Crystal, Space group, System, Theory, Remark, Surface energy [J/m²]
TaPt, P4/mmm, "(101) surface, 13.8 Å film", r2SCAN meta-GGA, -, 2.37
rhombohedral Co3Cu5(11-20) slab, #166, 3.7 Å thick, MACE-MPA-0 (machine-learned potential), -, 1.88
tetragonal Hf2RuSi2(100) slab, #127, 9.4 Å thick, r2SCAN+SOC, doubtful: it includes the strain energy of another functional's geometry, 2.45
rhombohedral ZnHfN2(10-10) slab, #166, 9.5 Å thick, PET-OMat-S (machine-learned potential), -, 1.91
CsIBr2, R-3m, "(11-20) surface, 9.6 Å film", WC, doubtful: it includes the strain energy of another functional's geometry, 0.06
tetragonal CaRhCoP2(100) slab, #119, 7.8 Å thick, HSE06 hybrid DFT, doubtful: it includes the strain energy of another functional's geometry, 1.45
tetragonal TaVMo(100) slab, #129, 4.7 Å thick, HSE06 hybrid DFT, doubtful: it includes the strain energy of another functional's geometry, 3.12
tetragonal TaCo2Al5(100) slab, #139, 3.9 Å thick, HSE03, doubtful: it includes the strain energy of another functional's geometry, 1.89
cubic NiAlGe(110) slab, #216, 9.9 Å thick, MACE-MPA-0 (machine-learned potential), -, 1.24
CrRu2, P63/mmc, "(10-10) surface, 14.2 Å film", DFT-LDA, doubtful: it includes the strain energy of another functional's geometry, 3.52
trigonal CoAgAl2(11-20) slab, #164, 8.5 Å thick, HSE06 hybrid DFT, doubtful: it includes the strain energy of another functional's geometry, 1.33
cubic Ba2MgH6(111) slab, #225, 4.6 Å thick, rev-vdW-DF2, doubtful: it includes the strain energy of another functional's geometry, 0.40